Simulation summary

LiBa2CuAs2 (P-6m2, #187) by r2SCAN+rVV10 => magnetic moment 0.00 μB/atom
Bi8GaB23S48 (P1) by DFT-r2SCAN => magnetic moment 0.00 μB/atom
NaW2O6F (Cc, #9) by DFT-r2SCAN => magnetic moment 0.00 μB/atom
Ti3B4Sb (P-6m2, #187) by DFT-r2SCAN => magnetic moment 0.00 μB/atom
Hg4Te3Se (P-43m) by r2SCAN+rVV10 => magnetic moment 0.00 μB/atom
orthorhombic LaTaO4 by r2SCAN+rVV10 => magnetic moment 0.00 μB/atom
Ti2AlB2 (R-3m, #166) by DFT-r2SCAN => magnetic moment 0.00 μB/atom
OsB (P6_3/mmc, #194) by DFT-r2SCAN => magnetic moment 0.00 μB/atom
Mg2TiGeO6 (R3, #146) by DFT-r2SCAN => magnetic moment 0.00 μB/atom
La2O2(SO4) (C2/c) by DFT-r2SCAN => magnetic moment 0.00 μB/atom
Li2AgP (F-43m) by DFT-HSE06 => magnetic moment 0.00 μB/atom
CrB-type HfAl by DFT-PBEsol => magnetic moment 0.00 μB/atom
CaMg2Cu2 (P4/mmm, #123) by DFT-r2SCAN => magnetic moment 0.00 μB/atom
alpha-Ta5Si3 by r2SCAN+rVV10 => magnetic moment 0.00 μB/atom
Ta3Cr2NiSi3 (Amm2) by DFT-PBE => magnetic moment 0.00 μB/atom
YPt2Sn (P6_3/mmc, #194) by DFT-r2SCAN => magnetic moment 0.00 μB/atom
SbOBr (P2_1/m, #11) by r2SCAN+D4 => magnetic moment 0.00 μB/atom
Rb2KNaO2 (Ibam, #72) by r2SCAN+rVV10 => magnetic moment 0.00 μB/atom
Hg2SCN (P-1) by optB88-vdW => magnetic moment 0.00 μB/atom
Li6BaPd2 (P6/mmm, #191) by DFT-r2SCAN => magnetic moment 0.00 μB/atom
BeSb2 (C2221) by DFT-r2SCAN => magnetic moment 0.00 μB/atom
Ba2Mn2OSe2F2 (I4/mmm, #139) by DFT-r2SCAN => magnetic moment 0.00 μB/atom
RaSeO4 (I41/a) by DFT-r2SCAN => magnetic moment 0.00 μB/atom
Th2NbN3 (Immm, #71) by r2SCAN+rVV10 => magnetic moment 0.00 μB/atom
HfI2Cl2 (P2/c, #13) by HSE06+D3 => magnetic moment 0.00 μB/atom
SrPtAl2 (Cmcm, #63) by DFT-r2SCAN => magnetic moment 0.00 μB/atom
La2OsI2 (R-3m, #166) by vdW-DF3-opt2 => magnetic moment 0.00 μB/atom
Ti7Ru4Cu4 (I4/mmm, #139) by DFT-r2SCAN => magnetic moment 0.00 μB/atom
SrRh4Zn6 (P-6m2, #187) by DFT-PBEsol => magnetic moment 0.00 μB/atom
CaGa2 (P63/mmc) by DFT-r2SCAN => magnetic moment 0.00 μB/atom
Cu7Sn (Fm-3m, #225) by DFT-r2SCAN => magnetic moment 0.00 μB/atom
Zr3C2N (P-3m1, #164) by DFT-r2SCAN => magnetic moment 0.00 μB/atom